1. Bi1 Li1 Se2 in R-3m: r2SCAN+rVV10 static dielectric constant ε_0 93.1